When Ti-doped m-Hf0.75Zr0.25O2 (P21/c), 6.25 cat% Ti (stress-free, one quasi-random Hf23Zr7Ti2O64 cell) is calculated with r²SCAN+rVV10 (remark: not checked against measurements), the energy above the polar orthorhombic phase (Pca2_1) is -45.9 meV per formula unit.